{"compound": "Mo", "space_group": "Im3̄m, No. 229", "system": "substitutional Al-Cl pair (both on Mo sites), 108-site supercell, 4.15 Å apart, on lattice sites 4.46 Å apart, sharing 2 host neighbours", "method": "PBEsol on rescaled r²SCAN geometries", "remark": "the same calculation in r2SCAN missed its lab check on indium's pairs in Cu and Ag; may not be converged with the k-mesh", "pair binding energy (positive when binding is favorable) [eV]": 0.036}
{"compound": "Ru", "space_group": "P6₃/mmc, No. 194", "system": "pair of substitutional aluminum (replacing ruthenium) and interstitial oxygen atoms, 96-site supercell", "method": "r²SCAN", "remark": "not checked against measurements", "Eb of the most stable configuration found (Eb > 0 for attraction) [eV]": 1.227}